DFT results

r²SCAN gives an O atom (bonded to 2 Ga and 1 Zn; 3.48 Å from the defect) at an O vacancy holding one H (charge +1; as H on metal; the missing O was bonded to 2 Ga and 1 Zn; nearest metals Ga at 1.8 Å, Ga at 2.7 Å, Zn at 3.0 Å, Zn at 3.5 Å and Ga at 3.6 Å) in amorphous gallium zinc oxide with an atomic Ga:Zn ratio of 1:1 (remark: not checked against measurements; a learned potential made the glass; without the cell's charged background, about 0.2 eV higher per unit of positive charge; with the core hole its sign may differ) an initial-state contribution to the O 1s binding energy shift from the average over O atoms in the defect-free film of -0.32 eV and an initial-state contribution to the O 1s binding energy shift, referenced to the same atom with no defect present of -0.03 eV.
one-shot HSE06 on r²SCAN+rVV10 orbitals and geometries predicts that a freestanding Hf0.5Zr0.5O2 membrane with (-111) faces and 6 cation layers, derived from the monoclinic P21/c polymorph (alternating Hf and Zr planes, bare slab, 2 Dy replacing Hf plus 1 O vacancy per 44 Å² in-plane cell, dopants one cation layer below the surface) (remark: not checked against measurements; includes a move of the O vacancy to the surface) has a solution energy per dysprosium atom from bixbyite Dy2O3, releasing monoclinic HfO2 of 0.211 eV per Dy.
r²SCAN+rVV10 gives a CuInP2S6-type monolayer of CuScP2Se6 (relaxed from a polar start, dipole pointing up) (remark: not checked against measurements; another form is lower than the polar one) a calculated E_gap of 1.68 eV.
GGA-PBEsol predicts that a free-standing 0.59 nm diameter [100] nanowire of Ni (space group Fm-3m) (9 atoms per repeat) (remark: this method missed its lab check on elements' work functions) has a work function of 4.38 eV.
harmonic transition-state theory on RPBE//rev-vdW-DF2 predicts that MoO2F2* dissociation to MoO2F* + F* on F/Mo(110) with an initial coverage of 10.7 F atoms/nm² (slab cell with a surface area of 1.12 nm²) (remark: the layer has a lower arrangement that the search missed; the saddle has no imaginary mode on a rigid slab; the layer rearranges into a higher form than its reference, and a lower one may exist; an earlier saddle may be higher; may be too fast, as any rise to the separated fragments isn't counted) has a log10 of the reactive uptake coefficient at 300 °C, excluding site blocking by the layer of 0.0.
DD-PBE0 on HSE06 geometries gives a complex of a Sc dopant on a Ga site and the N self-interstitial in wurtzite GaN (charge 0, spin 1/2, about C1 symmetry, nucleus: Ga with 4 N at 1.84 to 1.93 Å, 1.84 Å from the atom with the most spin) (remark: the isotropic part lacks core polarization) an isotropic hf interaction constant a of ⁶⁹Ga of -64.3 MHz and an axial hyperfine coupling constant b of ⁶⁹Ga (with A∥ = a + 2b) of 1.61 MHz.
RPBE-D3//r²SCAN+rVV10 gives BF3 on amorphous HfO2 with fluorine at 6.7 per nm² (intact molecule, surface coverage 0.84 nm^-2) (remark: not checked against measurements; one small patch, and a learned potential made the glass; the surface is metastable, as it has a lower form) an adsorption energy (negative if bound) of -0.88 eV.
GGA-PBEsol predicts that a single Sb adatom at a close-packed step of Ag(100) has an energy change for attachment to the step from the lower terrace, relative to the terrace site of -0.207 eV.
RPBE//r²SCAN+rVV10 predicts that the reaction SiH3(NiPr2) → SiH3* + NiPr2* (dissociative adsorption) on bare p(2×2)-reconstructed Si(100) with tilted dimers (A_cell = 1.18 nm²) (remark: r2SCAN+rVV10 missed its lab check on barriers; the path was followed in a higher electronic state) has a ΔE‡ relative to the adsorbed reactants of 0.26 eV, a saddle-point energy relative to the reactant asymptote of 0.70 eV, a reverse barrier height of 1.44 eV and a maximum cumulative rise in energy from any state to a later one on the reaction profile, net of any dips of 0.70 eV.
r²SCAN+rVV10 gives the etch step (*Ge)(*Si)SiF2 + H(g) → (*Ge)SiHF2 + *Si• (H• breaking the Si-Si back bond; once the site has reacted with 1 F2) on fluorine-passivated Si0.5Ge0.5(100)-2×1 surface with a single F bonded to every dimer atom (at a site with one Si that starts bonded to F at 1.59, F at 1.59, Si at 2.34 and Ge at 2.38 Å, whose 2.34 Å bond breaks, 1.22 nm² cell) (remark: one random arrangement of the alloy) a zero-point vibrational energy (ZPVE) contribution to the reaction energy from isolated reactants to product of 0.21 eV.
ωB97M-V/SMD//B3LYP-D4 predicts that the Si–N bond-breaking reaction of Si(NH2)(OH)2-NH2 (a cluster representing silicon nitride) with HF and H3PO4 in water (associative mechanism, 3 additional explicit waters, preformed etchant complex at 1 mol/L) (remark: this method missed its lab check) has a Gibbs free energy of the third intermediate (adduct) relative to the separated reactants at 25 °C of -85.6 kJ mol⁻¹, a ΔG‡ of TS4 (Si–N bond scission) measured from the separated reactants at 25 °C of -36.8 kJ mol⁻¹ and a ΔG of the product complex vs. separated reactants (25 °C) of -115.1 kJ mol⁻¹.
rev-vdW-DF2 gives the reaction Hf(NH2)Cp2Cl* → HfCp2(NH)Cl* + H* on Hf/N-terminated HfN(100) (remark: this method puts whole depositions too far uphill) a ΔEr (each adsorbed species calculated separately) of 0.12 eV.